| Formula | Symmetry | System | Theory | Remark | Result |
|---|---|---|---|---|---|
| bixbyite indium sesquioxide | Ia3̄, no. 206 | Oᵢ defect, net spin moment: 1 μB for charge -1, 0 μB for charge -2 | DD-r2SCAN | one charge is never the lowest (negative U); such barriers missed their lab check, and real ones can be far lower | classical capture barrier from the configuration-coordinate curves (electron capture at charge -1) 0.05 eV; Marcus capture barrier (electron capture at charge -1) 0.03 eV |
| baddeleyite-type hafnium dioxide | - | Moᵢ defect, net spin moment: 0 μB for charge +6, 1 μB for charge +5 | HSE06 | an unsure charge correction; the host also self-traps holes; such barriers missed their lab check, and real ones can be far lower | classical capture barrier from the configuration-coordinate curves (hole capture at charge +5) 0.10 eV; Marcus capture barrier (hole capture at charge +5) 0.10 eV |
| germanium (Ge) | - | V_Ge-Fᵢ complex, net spin moment: 1 μB for charge 0, 2 μB for charge -1 | r2SCAN | the spin is unsure; depends on the cell's size; from an extrapolated curve; such barriers missed their lab check, and real ones can be far lower | classical capture barrier from the configuration-coordinate curves (electron capture at charge 0) 0.17 eV |
| α-Al2O3 | R-3c | interstitial Ru, net spin 1 μB at charge -1 and 0 μB at charge -2 | HSE06 | one charge is never the lowest (negative U); such barriers missed their lab check, and real ones can be far lower | classical capture barrier from the configuration-coordinate curves (electron capture at charge -1) 0.00 eV; Marcus capture barrier (electron capture at charge -1) 0.00 eV |